Q: What does PBE+U give for ordered Eu₃O₂Cl₁.₅Br₀.₅ (space group #31)?
A: The magnetic moment per atom is 3.00 μ_B/atom.

Q: What does DFT (LDA) give for manganese phosphorus trisulfide (space group #12) (biaxially strained by -1% in the (001) plane)?
A: The magnetic moment per atom is 0.00 μ_B/atom.